Calculated properties

1. beta-Ga2O3 (C2/m), Be on Ga's site next to a vacancy of Ga, charge -1, spin 1/2, on the Ga site with 4 O at a mean 1.84 Å and the Ga site with 6 O at a mean 2.00 Å, about C1 symmetry, nucleus: Ga with 5 O at 1.87 to 1.99 Å, part of the defect, 3.3 Å from the atom with the most spin: DD-PBE0 on HSE06 geometries (remark: this charge is never the stable one; the ground state is unsure; the sign means little, as η is near 1) C_Q(⁶⁹Ga) 30.9 MHz
2. orthorhombic Ni2Si (#62), W diffusing interstitially, axes b < a < c: r2SCAN Bader charge of W in the lowest-energy configuration 0.58 e, m_W, lowest-energy state 0 μB, defect relaxation volume in the ground state 25.1 Å3, d_min(W-Si) in the lowest-energy configuration 2.44 Å, d_min(W-Ni) in the lowest-energy configuration 2.62 Å
3. C6H6 on Si/Ti-terminated Ti5Si3(0001): RPBE//rev-vdW-DF2 (remark: the same calculation in rev-vdW-DF2 missed its lab check; the program warned about an electronic state) surface binding energy of the adsorbate, E_b (negative if bound) -0.38 eV, reaction energy of formation from gaseous CH4 and gaseous H2 6.62 eV
4. zinc-blende GaSb (F-43m), vanadium (V, which isn't a vacancy) on Ga's site, net spin 2 μB at charge 0 and 3 μB at charge -1: r2SCAN (remark: one charge would lose its carrier to a band; such energies were too low in their lab check) vertical emission energy for recombination of a valence band hole with the defect in charge state -1 0.39 eV
5. hydroxyl-covered monoclinic ZrO2(-111) with a bridging OH density of 4.5 × 10¹⁴ cm⁻², surface O atom (bonded to H and Zr, and to Zr of the adsorbate; 0.4 Å above the adsorbate-free surface's top heavy atom) beside intact adsorbed ZrCp(NMe2)3, coverage 0.75 per nm²: r²SCAN+rVV10 (remark: partly dissociated, with a bond stretched by over 18%; a bond of the surface opens) interatomic distance between bonded O and H atoms 0.98 Å, interatomic distance between bonded O and Zr atoms 2.11 Å, d(O–Zr_ads) 2.11 Å
6. B1 PbS, point defect W_Pb: DD-RSH-CAM (remark: spin-orbit coupling matters here, and is left out; a less sure level; less sure for a partly filled d or f shell; a charge may not be stable; this method missed its lab check) ε(4+/3+) − E_v 0.13 eV, E_c − ε(4+/3+) 0.45 eV, ε(3+/2+) − E_v 0.21 eV, E_c − ε(3+/2+) 0.38 eV, ε(2+/+) − E_v 0.36 eV, E_c − ε(2+/+) 0.23 eV
7. AlH2Cl adsorbed on Al/Cu-terminated η2-CuAl(001) (axes b < c < a): r²SCAN+rVV10//rev-vdW-DF2 (remark: the same calculation in rev-vdW-DF2 missed its lab check on binding energies) ΔG_ads (harmonic approximation, 200 °C, 10 Pa) -1.06 eV, ΔG_ads (harmonic approximation, 300 °C, 10 Pa) -0.80 eV, ΔG_ads (harmonic approximation, 400 °C, 10 Pa) -0.55 eV
8. clean W(110), O atom (bonded to C, and to 2 W of the surface) of intact adsorbed CF3COOH, coverage 0.88 per nm²: r²SCAN+rVV10 interatomic distance between bonded O and C atoms 1.43 Å, shortest O–W bond length to the surface 2.13 Å, largest O(adsorbate)–W(surface) bond distance 2.18 Å, height h above the top non-H atom of the adsorbate-free slab 1.6 Å
9. pristine (010) facet of Pnma NiSi (smallest lattice constant b), C atom (bonded to H, 2 C and Co, and to Ni of the surface) of intact adsorbed CoCp2, coverage 0.89 per nm²: r²SCAN ΔSCF on r²SCAN+rVV10 geometries (remark: its lab check passed, but had no case like this; the thin slab distorts; the surface is metastable, as it has a lower form; partly dissociated, with a bond stretched by over 18%; a bond of the surface opens) C 1s BE (vs. E_F, one-point calibration to experiment) 284.62 eV
10. α-cristobalite SiO2(101) with 4.9 single silanols per nm², band of the bend of OH bonded to Si (the higher in wavenumber of 2 such; one mode per cell) at the reacting site after the step O-HfBr3* + NH3 → O-HfBr2(NH2)* + HBr (earlier: HfBr4 binds at O-H and loses Br as HBr), 1.6 nm² cell: rev-vdW-DF2 (remark: such values missed their lab check in r2SCAN+rVV10; the product may have lower forms) harmonic wavenumber 1129 cm^-1
11. reaction Ru(cod)(CO)3* → Ru(cod)(CO)2* + CO* on Ru(0001) precovered with 7.5 O per nm², 1.59 nm² cell, cod: 1,5-cyclooctadiene: harmonic transition-state theory on optB88-vdW//rev-vdW-DF2 (remark: the same calculation in rev-vdW-DF2 missed its lab check on clean surfaces' barriers; the barrier may be far too high, as the path may not begin at the reactant's lowest pose; may be too fast, as any rise to the separated fragments isn't counted) log10(reaction probability per collision from the gas) at 300 °C, site blocking by the layer ignored 0.0
12. a-InGaZnO4 terminated by OH at an areal density of 6.9 nm⁻², band of the bend of OH bonded to Ga and W (the highest in wavenumber of 3 such; 2 modes per cell) at the reacting site after the step O-WF5* + H2O → O-WF4(OH)* + HF (earlier: WF6 binds at O-H and loses F as HF), 1.2 nm² cell: PBEsol (remark: not checked against measurements; one small patch, and a learned potential made the glass; the product may have lower forms) IR intensity per cell with the field normal to the surface 31 km/mol
13. (001)-oriented polar orthorhombic ZrO2 (space group Pca2_1) between short-circuited (110)-oriented molybdenum electrodes, 8 cation planes thick, bcc Mo strained to fit the film, abrupt single-domain model, polarization counted from cubic fluorite, with 1/2 O added and 1/2 H added for each outermost cation at its top interface, polarized toward the top interface: LDA on r²SCAN+rVV10 geometries (remark: not checked against measurements) top-interface n-type SBH change from its stoichiometric value -0.04 eV
14. reaction SiH(CH3)3* → SiH(CH3)2* + CH3* on Ir(111) precovered with 2.5 Me-amd per nm², 1.61 nm² cell, Me-amd: N,N'-dimethylacetamidinate: RPBE//rev-vdW-DF2 (remark: the reactant is unbound in this method, so this means little) activation barrier relative to the adsorbed reactant 2.88 eV
15. restructured clean β-Si3N4(0001) after N-to-Br exchange of 1.3 N nm⁻² at 3 Br per N removed, 1.50 nm² cell: RPBE//r²SCAN+rVV10 (remark: a rebuilt layer, which a real surface needn't reach) ΔE_vac vs. the unmodified surface (referenced to the potential deep in the slab) 0.22 eV
16. GaN, H_i–P_N, net spin 1 μB at charge 0 and 0 μB at charge -1, in a metastable form at charge 0: HISS (remark: one charge is never the lowest (negative U)) ΔQ (0/-1) 1.96 amu^½ Å, maximum atomic displacement between charge states 0 and -1 0.23 Å
17. OH⁻-induced splitting of In(OH)2(H2O)-PH2 (InP model cluster) at its In–P bond under aqueous conditions, 6 further explicit waters, etchant at 1 mol/L, hydrolysis: r²SCAN-D4/SMD//B3LYP-D4 (remark: this method missed its lab check; the change with temperature is unreliable; the metal has fewer neighbors than in many solids, so may react far more easily than its film; the metal may hold too few waters; ωB97M-V's barriers on metals are below measured ones) common logarithm of the transition-state theory (TST) rate per bond per second in 1 molar etchant at 80 °C -1.4
18. hydroxylated monoclinic HfO2(001), with 7.6 bridging OH per nm², C atom (in C4HF6; bonded to 2 C and F) of reacted hexafluorobutadiene (turned into C4HF6 (with H from the slab, on Hf and O)), coverage 0.95 per nm²: r²SCAN ΔSCF on r²SCAN+rVV10 geometries (remark: its lab check passed, but had no case like this; other products may be lower) binding energy E_b of the carbon 1s level with respect to the vacuum level of the surface without adsorbates (calibrated to one measured line) 293.18 eV
19. gaseous RuCl3F: r²SCAN-D4//ωB97X-D3(BJ) (remark: a ground state's spin is unsure) singlet–triplet gap (E_T − E_S) 2.2 kJ mol⁻¹, energy of the quintet relative to the singlet -27.9 kJ/mol
20. SiO2 on the polar faces of 4H-SiC (model 3), C atom (bonded to 4 Si at 1.87 to 1.89 Å; 4.9 Å from the defect's centre; 3.9 Å into the 4H-SiC from the interface at the Si face (0001) of 4H-SiC) at interstitial H (charge -1; 7.0 Å into the 4H-SiC from the interface at the C face (000-1) of 4H-SiC) in a stack: HSE06 ΔSCF (remark: atoms' shifts narrowly missed their lab check; one small model of the interface) C 1s binding energy shift with respect to the average in the interior of defect-free 4H-SiC -0.41 eV
21. an O dangling bond (backed by two Hf) near the interface of amorphous HfO2 on monolayer WS2, 1.2 Å into the amorphous HfO2 from interface 2: r²SCAN+rVV10 (remark: one site in one model; shallow levels aren't counted) charge state stable throughout the bandgap of single-layer WS2 -1 e
22. rutile SnO2 (#136), In_Sn–In_Sn, charge -1, spin 1/2, about Cs symmetry, nucleus: O with 1 Sn at 2.12 Å and 2 In at 2.21 to 2.25 Å, with the most spin: r²SCAN on HSE06 geometries (remark: in a test radical the isotropic part was over 25% off the all-electron value) isotropic hyperfine interaction with the oxygen-17 nucleus -83.5 MHz, A_dip(¹⁷O) (A∥ = A_iso + 2A_dip) -108 MHz
23. gaseous SF2Cl, name: chlorodifluorosulfur: binary-encounter-Bethe (BEB) theory on G0W0 levels//ωB97X-D3(BJ) (remark: this method missed its lab check) peak value of the total electron ionisation cross-section Q_ion 8.76 Å²
24. hexagonal Ti2AlC (#194), He diffusing interstitially: r2SCAN (remark: not checked against measurements) classical (001) in-plane migration barrier (no ZPE) 0.45 eV, E_m in the (001) plane (incl. ZPE) 0.45 eV